First-principles data

Task: estimate the r2SCAN molecular dynamics result for the recoil ejection of Zn from the surface of wurtzite-phase ZnO (10-10), bare prior to replacing O with 2 F (0.7 per square nanometre) (Zn launched straight out along the surface normal, E_recoil = 9.324 eV, 2×Zn-O + 2×Zn-F bonds, 1.36 Å under the highest atom, A = 1.34 nm², T = 0 K, one run).
Answer: gain in potential energy (at 10.09 fs) 1.38 eV, gain in potential energy (at 22.37 fs) 2.43 eV, gain in potential energy (at 37.25 fs) 4.78 eV, gain in potential energy (at 54.99 fs) 6.29 eV, gain in potential energy (at 72.99 fs) 6.48 eV and gain in potential energy (at 96.99 fs) 6.65 eV

Task: estimate the HSE06 on r2SCAN geometries result for an O atom (bonded to 2 In and 2 Ga; 2.73 Å from the defect) at an O vacancy with two H 2.2 and 4.7 Å away (charge +2; as one H on metal and a hydroxyl; the missing O was bonded to 2 In, 1 Ga and 1 Zn; the metals nearest to the vacant site are Zn at 2.0 Å, Ga at 2.1 Å, In at 2.5 Å, In at 2.9 Å and Ga at 3.2 Å) in non-crystalline In–Ga–Zn oxide with [In]:[Ga]:[Zn] = 1:2:1 (remark: such values missed their lab check; a learned potential made the glass).
Answer: quadrupole coupling C_Q of ¹⁷O -2.63 MHz

Task: estimate the r2SCAN+rVV10//rev-vdW-DF2 result for Sc(N(CH3)2)3 adsorbed on Al/Sc-terminated Al3Sc(111) precovered with 5.4 C2H5 per nm² (2.03 nm² of surface per periodic cell) (remark: a rough estimate, and no saddle; the path's top lies elsewhere).
Answer: energy to press the molecule through the layer, relative to the gas 0.98 eV

Q: What does PBEsol on r2SCAN geometries give for the recoil ejection of F from the surface of initially bare diamond(100), with symmetric dimers (2×1), then modified (added F: 15.8 per nm²) (T = 0 K, cell area A = 1.01 nm², outward recoil ⊥ surface, outermost F bound to 1 surface C) (remark: the same calculation in r2SCAN missed its lab check on differences between elements' cohesive energies)?
A: The frozen-atom removal energy (to take neutral F far away with every atom frozen) is 5.41 eV.

Q: What does r2SCAN on HSE06 geometries give for a Sc-for-Hf substitution adjacent to a F-for-O substitution in ordered Hf₀.₅Zr₀.₅O₂ [Pc, No. 7] (polar orthorhombic phase, Hf and Zr in alternate (001) planes, charge +1, spin 1/2, on the O site with 2 Hf and 1 Zr at a mean 2.11 Å, about C1 symmetry, nucleus: O with 2 Zr at 2.03 to 2.27 Å and 1 Hf at 2.12 Å, 2.56 Å from the atom with the most spin) (remark: a lower, rearranged state exists; in a test radical the isotropic part was over 25% off the all-electron value)?
A: The isotropic ¹⁷O hyperfine coupling a is -20.3 MHz and the axial ¹⁷O hyperfine coupling b (A∥ = a + 2b) is -20.8 MHz.

Q: What does optB88-vdW//rev-vdW-DF2 give for the reaction Mo(CH3NCH2)(N(CH3)2)* → Mo(N(CH3)2)* + CH3NCH2* on Si-terminated Mo3Si(110) precovered with 14.8 Si per nm² (1.35 nm² of surface per periodic cell) (remark: this method puts whole depositions too far uphill; the surface itself rearranges; the layer has a lower arrangement that the search missed)?
A: The reaction energy (each species adsorbed separately) is -1.01 eV.

Task: estimate the HSE06 on r2SCAN geometries result for an O atom (bonded to 3 In at 2.05 to 2.10 Å) in non-crystalline In–Ga–Zn oxide with [In]:[Ga]:[Zn] = 2:1:3 (quenched sample no. 7, free of defects) (remark: such values missed their lab check; a learned potential made the glass).
Answer: quadrupole coupling C_Q of ¹⁷O 5.82 MHz

Task: estimate the DFT-HSE06 result for Mo on Ti's site in tetragonal SrTiO3 [I4/mcm] (charge +1, spin 1/2, about C1 symmetry, nucleus: Ti with 6 O at 1.89 to 2.02 Å, 3.92 Å from the atom with the most spin) (remark: not checked against measurements; some of the distortion may be the host's own).
Answer: quadrupole coupling eQVzz/h of ⁴⁷Ti 2.69 MHz and field-gradient asymmetry η 0.75

Task: estimate the PBE0-D3(BJ) on r2SCAN+rVV10 geometries result for the reaction Si-O + H2 → Si-H + H-O of one molecule with one Si-O bond in amorphous SiO2 of low density (at one 1.64 Å bond picked for a low product, with the attacked Si bonded to 4 O, and the leaving O to 2 Si at an angle of 134° to the bond) (remark: the glass is a bond-switching model).
Answer: calculated gap of the cell at Γ (before the molecule comes) 8.32 eV, calculated gap of the cell at Γ (with the molecule beside it, before it reacts) 8.37 eV, calculated gap of the cell at Γ (at the transition state) 7.78 eV and calculated gap of the cell at Γ (in the product) 8.37 eV

Task: estimate the DFT-HSE06 result for an Al-for-Hf substitution in ferroelectric orthorhombic HfO₂ (overall spin moment 1 μB when the defect charge is 0, 0 μB when it is -1) (remark: the same atoms are lower as another defect; from an extrapolated curve; such barriers missed their lab check, and real ones can be far lower).
Answer: Marcus capture barrier (electron capture at charge 0) 2.45 eV, classical capture barrier from the configuration-coordinate curves (hole capture at charge -1) 0.01 eV and Marcus capture barrier (hole capture at charge -1) 0.02 eV

Q: What does DFT-HSE06 give for an O vacancy with added N near the interface of HfO2/SiO2 on Si0.75Ge0.25(001) strained to Si (in a-SiO₂, 0.1 Å from Si₀.₇₅Ge₀.₂₅/SiO₂ interface 1 at the top Si₀.₇₅Ge₀.₂₅(001) surface) (remark: one site in one model; not checked against measurements)?
A: The passivation reaction energy (negative if exothermic) exchanging atoms with N2 molecules (Fermi level at mid-gap of Si0.75Ge0.25) is -0.56 eV and the passivation reaction energy (negative if exothermic) from NH3, releasing 3/2 H2 (Fermi level at mid-gap of Si0.75Ge0.25) is 0.55 eV.

Q: What does DD-PBE0 on HSE06 geometries give for Au on Al's site in wurtzite AlN [P63mc] (charge +1, spin 3/2, about C3v symmetry, nucleus: Al with 4 N at 1.87 to 1.91 Å, 3.15 Å from the atom with the most spin, mean of 3 alike)?
A: The quadrupole coupling eQVzz/h of ²⁷Al is 5.27 MHz and the net spin on the atom (in its Voronoi cell) is 0.004 electrons.

Task: estimate the optB88-vdW//rev-vdW-DF2 result for the decomposition of SiFI₃* into SiI₃* and F* over Si/Ti-terminated TiSi₂(131) in the C54 phase (lattice constants ordered a < b < c) (remark: not checked against measurements; an adsorbate has partly split; close to its periodic image, so may depend on the cell's size).
Answer: reaction energy (each species adsorbed separately) -1.06 eV

Task: estimate the HSE06 on r2SCAN geometries result for W_Mg-doped MgZnO₂ (Pmc21) at 12.5% site fraction, 2.6×10²¹ W/cm³ (atomically ordered alloy, neutral dopants on a regular lattice, r2SCAN cell of the dopant-free crystal, SOC off) (remark: not checked against measurements; the host is distorted throughout the cell).
Answer: mean energy of the second-lowest minority-spin W d level in the conduction band (above the valence band edge) 7.76 eV, bottom of the second-lowest minority-spin W d level in the conduction band (above the valence band edge) 7.40 eV, top of the second-lowest minority-spin W d level in the conduction band (above the valence band edge) 8.45 eV, filling of the second-lowest minority-spin W d level in the conduction band 0.0 % and share on W of the second-lowest minority-spin W d level in the conduction band 28 %

Task: estimate the rev-vdW-DF2 result for an ordered monolayer of the carboxylic acid C12H22O2 (R-COOH → RCOO* + ½ H2, R = undec-10-enyl) on unmodified TiN (100) surface (Γ = 4.48 molecules nm⁻², 2/cell) (remark: this kind of calculation missed its lab check; such tilts were far too large).
Answer: mean tilt of the tails from the surface normal 37.5 degrees

Q: What does RPBE//rev-vdW-DF2 give for the reaction RuCp2* → Ru(Cp)* + (Cp)* on Ru(10-15) precovered with 8.9 O per nm² (1.69 nm² of surface per periodic cell) (remark: the layer rearranges into a higher form than its reference, and a lower one may exist; an adsorbate's ring lies on the surface, and has nearly left its metal; the layer has a lower arrangement that the search missed; the search may have missed a lower arrangement of the layer; the reactant is unbound in this method, so this means little)?
A: The activation barrier from the adsorbed reactant is 0.42 eV.